Calculated properties

Task: estimate the r2SCAN+rVV10 result for Fm-3m CaTe(100) on Ia-3 Sc2O3(100).
Answer: work of separation 1.24 J/m², shortest distance across 2.19 Å and interface dipole 2.03 eV

Task: estimate the r2SCAN+rVV10 with HSE06 band edges result for a Fm$\bar{3}$m LiF(100)/Fm$\bar{3}$m NaCl(100) stack.
Answer: valence offset (film less substrate) -2.51 eV and conduction offset (film less substrate) 2.65 eV

Q: What does r2SCAN+rVV10 give for Fm-3m Ag(111) on R-3m PdCoO2(0001)?
A: The work of separation is 3.56 J/m², the shortest distance across is 2.79 Å and the contact potential is 0.0697 eV.

Q: What does r2SCAN+rVV10 with HSE06 band edges give for a P6$_{3}$mc CdSe(10$\bar{1}$0)/Pm$\bar{3}$m CsPbF$_{3}$(100) stack?
A: The valence offset (film less substrate) is -1.07 eV and the conduction offset (film less substrate) is -2.37 eV.

Q: What does HSE06 + spin-orbit coupling give for a GeSn (12.5% Sn)/Si$_{0.1875}$Ge$_{0.71875}$Sn$_{0.09375}$ heterostructure on a (001) Ge$_{0.875}$Sn$_{0.125}$ substrate?
A: The electron barrier from the first layer into the second is 0.256 eV, the hole barrier from the first layer into the second is 0.104 eV, the theoretical first layer's gap is 0.268 eV and the theoretical second layer's gap is 0.629 eV.

Task: estimate the r2SCAN+rVV10 result for an I4/mmm In(101)/Pnma LaRhO$_{3}$(110) stack (remark: this method failed a lab check: work of separation).
Answer: work of separation 2.30 J/m²

Task: estimate the r2SCAN+rVV10 with HSE06 band edges result for a P$\bar{6}$m2 InSe(0001)/I4$_{1}$/amd ScVO$_{4}$(100) stack.
Answer: valence offset (film less substrate) 3.35 eV and conduction offset (film less substrate) 0.309 eV

Task: estimate the r2SCAN with hybrid band edges result for amorphous Al2Ti2O7 on 4H-SiC (remark: a learned potential made the glass).
Answer: hole barrier 2.45 eV

Task: estimate the r2SCAN+rVV10 with HSE06 band edges result for a R$\bar{3}$c Al$_{2}$O$_{3}$(0001)/P$\bar{3}$m1 SrZn$_{2}$P$_{2}$(0001) stack.
Answer: valence offset (film less substrate) -2.89 eV and conduction offset (film less substrate) 3.86 eV

Q: What does r2SCAN+rVV10 with HSE06 band edges give for a F$\bar{4}$3m CuCl(110)/Ia$\bar{3}$ In$_{2}$O$_{3}$(110) stack?
A: The valence offset (film less substrate) is 1.72 eV and the conduction offset (film less substrate) is 1.48 eV.

Q: What does r2SCAN+rVV10 with HSE06 band edges give for P42/mnm MgF2(100) on P42/nmc ZrO2(100), fit 2?
A: The valence offset (film less substrate) is -2.99 eV and the conduction offset (film less substrate) is 0.947 eV.

Q: What does r2SCAN+rVV10 with HSE06 band edges give for the ML MoSSe (S side down)/Ca$_{2}$N interface (remark: this method failed a lab check: a barrier's change between two contacts, against spectra)?
A: The electron barrier is 0.428 eV and the hole barrier is 1.52 eV.

Task: estimate the r2SCAN+rVV10 result for a Fm$\bar{3}$m KCl(100)/F$\bar{4}$3m GaAs(110) stack.
Answer: work of separation 0.213 J/m², shortest distance across 2.43 Å and interface dipole -0.991 eV

Task: estimate the r2SCAN+rVV10 result for a Pm$\bar{3}$m HoMg(100)/Fm$\bar{3}$m Cu(100) stack.
Answer: work of separation 2.82 J/m², shortest distance across 2.59 Å and contact potential -1.53 eV

Q: What does a dielectric-dependent hybrid + spin-orbit coupling give for a β-(Al0.125Ga0.875)2O3/β-Al0.75In0.25GaO3 heterostructure on a (010) β-(Al0.125Ga0.875)2O3 substrate?
A: The electron barrier from the first layer into the second is 0.250 eV, the theoretical first layer's gap is 5.31 eV and the theoretical second layer's gap is 5.58 eV.

Q: What does r2SCAN+rVV10 give for Fm-3m CaO(100) on R-3m MgCN2(01-12)?
A: The work of separation is 0.841 J/m², the shortest distance across is 2.13 Å and the interface dipole is -0.992 eV.